DFT results

| formula | system | functional | remark | segregation energy relative to the same defect in bulk CuAl2 (negative = favourable) [eV] |
|---|---|---|---|---|
| diffusion of the interstitial N along the coincidence interface of Al-terminated θ-CuAl2(001) with two sheets of graphene | 3:20 surface unit cell match, twist angle 15°, graphene strain 3.5% and -0.4% | r2SCAN+rVV10 | the same calculation in r2SCAN missed its lab check; an idealized interface | 0.09 |